{"compound": "BaLuAuSe3", "space_group": "Cmcm", "method": "r2SCAN meta-GGA", "ΔE_f [eV/atom]": -1.68}
{"compound": "LaSmGaAlO6", "space_group": "Pc", "method": "r2SCAN meta-GGA", "bulk modulus [GPa]": 191}
{"compound": "pyrite-type IrO2", "system": "(111) surface plane", "method": "r2SCAN meta-GGA", "H adsorption energy (r2SCAN) [eV]": -1.07, "*CO adsorption energy ΔE from r2SCAN [eV]": -2.13, "atomic hydrogen adsorption energy minus CO adsorption energy from the r²SCAN meta-GGA [eV]": 1.05}
{"compound": "NaGdCd10O8S4", "space_group": "P1", "method": "r2SCAN meta-GGA", "remark": "the magnetic order is undecided", "max. atomic moment [μB]": 6.83, "saturation magnetization [T]": 0.20, "energy advantage of parallel spin alignment over the best alternative arrangement [meV per magnetic atom]": 0.0}
{"compound": "Li2LaPt3", "space_group": "P6/mmm", "method": "r2SCAN meta-GGA", "bulk modulus [GPa]": 116}
{"compound": "CsCa2SmCu8Si6As2", "space_group": "P4/mmm", "method": "r2SCAN meta-GGA", "ΔE_f [eV/atom]": -0.43}
{"compound": "LaDyAl2O6", "space_group": "Pmn21", "system": "ion: H, by: interstitial, directions: 3", "method": "a search for hops corrected in HSE06 (with a learned potential, which alone relaxed some or all structures)", "HSE06 hydrogen interstitial migration energy for three-dimensional diffusion [eV]": 0.70}
{"compound": "K2S", "space_group": "Amm2", "system": "substitutional phosphorus impurity at the sulfur site (PS)", "method": "derived from HSE06, and from the study of a defect (r2SCAN+rVV10, against HSE06's band edges)", "energy distance of the dopant acceptor level from the valence or conduction band edge, whichever is closer [eV]": 1.42}
{"compound": "Ag2PdCl4", "space_group": "Pbca", "method": "r2SCAN+rVV10", "bulk modulus [GPa]": 32}
{"compound": "Mg3Pt5B", "space_group": "P63/mcm", "system": "(21-31) surface plane", "method": "r2SCAN meta-GGA", "surface energy σ [J/m²]": 1.10}
{"compound": "Cs2Pd9Pt4Rh2Te30", "space_group": "Cm", "method": "r2SCAN+rVV10", "net spin moment [μ_B/atom]": 0.00}
{"compound": "InAsSe3", "space_group": "Cmc21", "method": "r2SCAN+rVV10", "mean atomic volume [Å3/atom]": 24.8}